At the r2SCAN + one-dimensional multiphonon theory with HSE06 coupling level, Co on Al's site in wurtzite AlN (space group P63mc) (net spin 3 μB at charge -1 and 2 μB at charge -2) (remark: a real capture probably passes through an excited state; such values missed their lab check badly, and real capture can be far faster) shows a direct nonradiative multiphonon electron capture cross section at T = 300 K, initial charge state -1 of 9.5e-19 cm².
At the HSE06 + one-dimensional multiphonon theory level, Mn on Si's site in 3C-SiC (space group F-43m) (net spin 2 μB at charge +1 and 3 μB at charge 0) (remark: the carrier changes its orbital on the way; other routes probably dominate; such values missed their lab check badly, and real capture can be far faster) shows a direct multiphonon hole capture cross-section at 300 K, charge state 0 of 1e-18 cm², a direct multiphonon hole capture cross-section at 150 K, charge state 0 of 9.8e-19 cm², a direct multiphonon hole capture cross-section at 450 K, charge state 0 of 1.6e-18 cm², a direct multiphonon hole capture coefficient at 300 K for the defect in charge state 0 of 9.3e-12 cm³/s and a local Arrhenius activation energy of the cross-section for capturing a hole at charge 0, near 300 K of 0.02 eV.
According to r2SCAN + one-dimensional multiphonon theory with HSE06 coupling, In on Si's site next to interstitial O in diamond cubic Si (space group Fd-3m) (net spin 1 μB at charge 0 and 0 μB at charge -1) (remark: the pair isn't bound at some charges; one vibration describes it poorly; from an extrapolated curve; near or past the s-wave limit, so it only shows fast capture; such values missed their lab check badly, and real capture can be far faster) has a direct multiphonon hole capture cross-section at 300 K, charge state -1 of 6e-13 cm².
At the DD-r2SCAN + one-dimensional multiphonon theory with HSE06 coupling level, gold on the zirconium site in monoclinic zirconia (space group P2₁/c) (M_tot = 1 μ_B at q = 0, M_tot = 0 μ_B at q = -1) (remark: one charge is never the lowest (negative U); the host also self-traps holes; from an extrapolated curve; other routes probably dominate; such values missed their lab check badly, and real capture can be far faster) shows a direct multiphonon hole capture cross-section at 300 K, charge state -1 of 5.9e-15 cm².